DFT results

[SOGGA] BeHg4STe4 [Imm2]: formation energy = -0.1 eV atom⁻¹
[LDA] HgP2 [P-3m1, no. 164] (remark: doubtful: it relaxed to a cell whose proportions differ from the given one's by over 8%; without LO-TO splitting): highest-frequency Γ mode without LO–TO splitting = 519 1/cm
[SevenNet-0 (machine-learned potential)] LiYPdGe [F-43m]: average volume per atom = 18 A^3/atom
[LDA] L12 Pt3Cd, under biaxial strain of -0.8% in the (001) plane (remark: without LO-TO splitting): highest-frequency Γ mode without LO–TO splitting = 206 1/cm
[HSE06] TaPt5 [Cmmm, no. 65], external pressure of 8 GPa: electronic DOS in a window of about ±0.2 eV centered on the Fermi energy = 0.544 states/eV per atom
[HSE06+D3(BJ)] VSe2 [R3m], at 2 GPa: calculated band gap = 0.3 eV
[r2SCAN] GaAlPN [Pmm2, no. 25]: electronic DOS in a window of about ±0.2 eV centered on the Fermi energy = 0.034 states/eV per atom
[r2SCAN] RbRhTe2 [R-3m, no. 166]: calculated density = 6.234 g/cm^3, mean nearest-neighbour distance = 2.935 angstrom, a-axis length = 4.131 angstrom, lattice parameter c = 23.98 angstrom, average of the 3 shortest interatomic distances from the Te site = 2.709 angstrom
[LDA] Pb5Si3 [Pm, no. 6] (remark: doubtful: it includes the strain energy of another functional's geometry): formation energy = 0.5 eV atom⁻¹
[MACE-MPA-0 (machine-learned potential)] TiRuPtCu [Pmmm, no. 47] (remark: without LO-TO splitting): highest-frequency Γ mode without LO–TO splitting = 226 1/cm
[LDA+SOC] YRhC2 [Amm2, no. 38], under uniaxial strain of -2% in the [010] direction (remark: doubtful): Fermi-surface average of vF = 3.481 10⁵ m/s
[r2SCAN] Ti4NiZn [P4/mmm, no. 123]: average volume per atom = 15 A^3/atom